DFT results

Formula, Space group, Case, Theory, Remark, Result
5-layer stack of WSe2 in AbA BcB CbC AcA CaC stacking, -, "stacking sequence read from the bottom up, capital letters denote anions", LDA, not checked against measurements; the LDA lacks long-range dispersion, E_b per interface 12.94 meV Å⁻²
phosphorus at the coincidence-lattice interface of rhodium (111) with the titanium-terminated (111) face of TiN, -, "1 solute per 1.00 nm², 16:13 surface unit cell match, twist angle 13.9°, TiN strain -0.4% and -0.4%", RPBE, "not checked against measurements; an idealized interface, with no sites tried inside the TiN", energy change on moving the solute from a substitutional site in bulk Rh to the most stable segregation site -0.61 eV
gas-phase reaction SiMe(NMe2)3 → SiMe(NMe2)2 + NMe2, -, -, a collision-limit estimate on CCSD(T)//PBE0-D3(BJ), not checked against measurements, "log10 k_∞ (s⁻¹), upper bound, 200 °C -24.7; log10 k_∞ (s⁻¹), upper bound, 300 °C -16.8; log10 k_∞ (s⁻¹), upper bound, 400 °C -11.3"
InGaZnO4 quenched into the amorphous state at 270 K ps⁻¹, -, "O atom (bonded to 3 In and 1 Zn; 2.43 Å from the defect) at an O vacancy holding two H (charge 0; as two H on metals; the missing O was bonded to 1 In, 1 Ga and 2 Zn; nearest metals Ga at 1.9 Å, Zn at 2.1 Å, Zn at 3.1 Å, In at 3.3 Å and In at 3.4 Å)", r²SCAN, not checked against measurements; a learned potential made the glass; includes a lasting rearrangement of the glass; with the core hole its sign may differ, initial-state ΔBE(O 1s) vs. the O mean in the defect-free film 0.04 eV; change in the atom's initial-state O 1s binding energy on introducing the defect -0.17 eV
ordered Hf0.5Zr0.5O2, "Pc, #7", "lanthanum replacing zirconium, polar orthorhombic phase, Hf and Zr in alternate (001) planes, charge +2, spin 3/2, about C1 symmetry, nucleus: Zr with 7 O at 2.01 to 2.26 Å, 2.2 Å from the atom with the most spin", PBEsol on HSE06 geometries, "a lower, rearranged state exists; the ground state is unsure; the defect's images may have set the spin's place; the isotropic part lacks core polarization", Zr-91 spin-dipolar hyperfine constant A_dip (A∥ = A_iso + 2A_dip) 0.16 MHz
0°-aligned H-MoTe2 homobilayer with the top layer's anions over the bottom layer's cations (AbA BcB), -, "-4% in-plane biaxial strain, sites labeled bottom to top, uppercase for anions and lowercase for cations", HSE06-D3(BJ) on r²SCAN+rVV10 geometries, not checked against measurements, electrostatic potential difference (vacuum above minus vacuum below) -32.1 mV
bare Cu(111) surface, -, "reaction Hf(NO3)4 → HfN4O12* (with its ring open) at a full inhibitor layer of butanethiol (bound by BuSH → C4H9S* + ½ H2; 6.1 per nm²), 1.48 nm² surface unit cell, gas-phase pressure of 10 Pa", transition-state theory on optB88-vdW//r²SCAN+rVV10, "not checked against measurements; a higher saddle may lie on the way; a product has no bond to the surface, and might desorb; a surface atom is drawn up, over an unknown barrier; an unconfirmed saddle; with estimated vibrations", "log₁₀ of the net reaction rate per surface site (s⁻¹) at 150 °C, side reactions ignored -18.8; log₁₀ of the net reaction rate per surface site (s⁻¹) at 250 °C, side reactions ignored -15.5; log₁₀ of the net reaction rate per surface site (s⁻¹) at 350 °C, side reactions ignored -14.3"
ordered Ge0.25Si0.75, "P-4m2, #115", "titanium replacing silicon, ordered alloy, Wyckoff position 2g with 2 Si and 2 Ge neighbors at an average distance of 2.38 Å", DD-RSH-CAM, this method missed its lab check, highest thermodynamically stable charge state 0.00 e; lowest stable charge state q -1 e
α-GaN, -, "defect pair of iron replacing gallium and the hydrogen interstitial, charge 0, spin 2, about Cs symmetry, nucleus: Ga with 4 N at 1.94 to 1.96 Å, 2.93 Å from the atom with the most spin, mean of 2 alike", PBEsol on HSE06 geometries, -, e²qQ/h for ⁶⁹Ga -3.69 MHz; Voronoi atomic spin population ρ 0.013 electrons
amorphous Al2O3 with 7.2 OH per nm², -, "reaction O-H* + Mo(NMe2)4 → O-Mo(NMe2)3* + HNMe2 (Mo(NMe2)4 = tetrakis(dimethylamido)molybdenum), 1.11 nm² cell", HSE06-D3(BJ)//r²SCAN+rVV10, "r2SCAN+rVV10 missed its lab check on barriers; a lower path may exist; a lower, reacted state exists; a structure isn't fully relaxed; one patch of a glass that a learned potential made; the slab has a lower form", surface reaction barrier starting from the adsorbed state 0.39 eV
"In-Ga-Zn oxide (amorphous, 4:1:1 metal atomic ratio)", -, "In atom (bonded to 6 O at 2.10 to 2.33 Å), pristine, quenched model 1", r²SCAN, "such values missed their lab check, which had only other elements; a learned potential made the glass; the sign means little, as η is near 1", ¹¹⁵In nuclear quadrupole coupling constant (C_Q) 161 MHz; electric field gradient asymmetry parameter 1
Si-Si bond cleavage in Si(OH)3-SiH3 (a cluster model of silicon) by H2F3⁻ in aqueous solution, -, "associative pathway, 3 additional explicit waters, etchant concentration 1 mol/L", ωB97M-V/C-PCM//B3LYP-D4, this method missed its lab check; the change with temperature is unreliable, "log₁₀(k_TST/s⁻¹) per bond (80 °C, [etchant] = 1 M) 3.2"
gaseous IrCp(PH3), -, name: (cyclopentadienyl)(phosphine)iridium, ωB97M-V//ωB97X-D3(BJ), -, ground-state spin multiplicity (2S + 1) 3
"Ir/Ir via interface, fcc (001) on both sides, with 15.2 O atoms/nm² at the interface", -, "stack order bottom → top, close-packed rows ∥", r²SCAN, this method missed its lab check; an idealized interface; the parted faces rebuild; a lower structure may exist, work of separation W_sep at the weakest plane 1.72 J/m^2
SiCl2 adsorbed on Si-precovered Rh(211) with 23.4 Si atoms per nm², -, slab area 1.07 × 10⁻¹⁴ cm² per cell, optB88-vdW//rev-vdW-DF2, the same calculation in rev-vdW-DF2 missed its lab check on clean surfaces; the surface itself rearranges; the layer rearranges into a lower form than its reference; an adsorbed state may be short-lived; the layer has a lower arrangement that the search missed, adsorption energy E_ads (negative = bound) -0.77 eV; adsorption energy difference from the bare surface (positive if weaker) 2.94 eV
oxidation of the Ge–Ge bond in the Ge model cluster Ge(GeH3)(OH)2-GeH3 by aqueous HOCl, -, "1 M etchant, +3 explicit H2O, multi-step oxidation", PBE0-D3(BJ)/SMD//B3LYP-D4, "this method missed its lab check; the change with temperature is unreliable; B3LYP-D4 and ωB97M-V disagree, so the saddle may be misplaced; ωB97M-V's barriers for Ge and SiGe are far above those from measured etch rates", "log₁₀(k_TST/s⁻¹) per bond (80 °C, [etchant] = 1 M) -0.8"
reaction RuCp2* → Ru(Cp)* + (Cp)* on Ru(0001) precovered with 7.5 H per nm², -, slab area 1.59 × 10⁻¹⁴ cm² per cell, r²SCAN+rVV10//rev-vdW-DF2, the same calculation in rev-vdW-DF2 missed its lab check on clean surfaces' barriers; DFT didn't follow the whole path; the clean surface's value is doubtful, "transition-state destabilisation relative to the clean surface, both energies referenced to the gas (positive = less stable) 0.34 eV"
"a 2-atom Ni cluster on TiN(111), with a full layer of O in the places of the next N", -, "lowest form found, unreacted with the surface", r²SCAN+rVV10, this method missed its lab check; rests on an intact structure that is metastable against reacting with the surface; an idealized termination, binding energy per atom relative to isolated adatoms (positive = bound) -0.02 eV; energy required to detach a single atom from the cluster onto the bare surface as an isolated adatom -0.04 eV; excess energy per atom relative to the bulk metal 2.35 eV; cluster binding energy per atom with respect to atoms in vacuum (> 0 if bound) 2.50 eV
PdP3, "Im-3, #204", -, r²SCAN+rVV10//rev-vdW-DF2, not checked against measurements; counts from a falsely ferromagnetic state of an element, "ΔH_f(298 K) from Pd(s) and P(s, black), harmonic approximation -0.293 eV per atom"
second transition state in the aqueous cleavage of the Si-F bond of Si(OH)3-F by water (helped by NH4⁺), -, "3 further explicit waters, etchant at 1 mol/L, associative path; at this point: H transfer", ωB97M-V/SMD//B3LYP-D4, -, Wiberg bond index (WBI) for the Si-F bond to the departing group 0.49; IAO partial charge of the central Si 1.93 e; IAO charge on the leaving F -0.66 e
"2-atom Rh cluster on chlorinated monoclinic HfO2(-111), with 2.3 terminal Cl and 6.9 bridging Cl per nm²", -, "energetically lowest form found, including reactive binding to the surface", rev-vdW-DF2, "the same calculation in r2SCAN+rVV10 missed its lab check; an atom lies within the surface; it reacts with the surface, and a lower structure may well be missing", excess energy per atom relative to the bulk metal 2.01 eV; cluster binding energy per atom with respect to atoms in vacuum (> 0 if bound) 4.10 eV
a Si vacancy near the interface of pseudomorphic Si0.75Ge0.25 on Si(001), -, "0.7 Å into the Si from interface 1, at a site bonded to 4 Si", r²SCAN, one site in one model; a nearby site is lower; a lower state of another sort isn't counted; the same calculation in HSE06 missed its lab check, "E(0/-1) − E_V, with E_V of Si0.75Ge0.25 0.26 eV; E(-1/-2) − E_V, with E_V of Si0.75Ge0.25 0.32 eV"
"otherwise clean Si(001)-2×1, strained by −3.0% in its plane", -, "reaction SiH2* → SiH* + H* (decomposition of an adsorbed fragment; the group's H moves to a surface Si atom that is two bonds from its site) bridging the two atoms of one dimer (Si and Si), 2.22 nm² cell", r²SCAN+rVV10, the path was followed in a higher electronic state, bond distance of the new H-Si bond in the product state 1.49 Å
otherwise H-saturated Si(001)(2×1), -, "reaction CH3* + H* → CH4(g) (recombinative desorption) at neighbouring atoms of two dimers in one row (Si-CH3 and Ge-H), slab model with a 2.36 nm² lateral cell", transition-state theory on HSE06-D3(BJ)//r²SCAN+rVV10, "r2SCAN+rVV10 missed its lab check on barriers; a state with two lone dangling bonds may have a lower, spin-polarized form", log10 of the rate constant in s⁻¹ at 400 °C -7.2; log10 of the rate constant in s⁻¹ at 600 °C -2.5; log10 of the rate constant in s⁻¹ at 800 °C 0.4; log10 of the rate constant in s⁻¹ at 1000 °C 2.5